Calculations on the band of the antisymmetric Si-C stretch of CH3 bonded to Si (mixed with the rock of CH3 bonded to Si; skeletal bend at Si bonded to two C, N and O; one mode per cell) at the reacting site after the step O-H* + SiMe3(NMe2) → O-SiMe2(NMe2)* + CH4 on amorphous SiO2 with 4.1 OH/nm² (1.5 nm² cell) with r²SCAN+rVV10 (remark: one small patch, and a learned potential made the glass; noisy force constants; the product may have lower forms) yield a Cartesian IFC between the bonded atoms in the bond direction of 15.9 eV/Å² and a relative contribution of the named vibration to the band of 37 %.